| Crystal | Symmetry | Functional | Formation enthalpy [eV/atom] |
|---|---|---|---|
| TiRuO3 | R3c | PBE | -1.97 |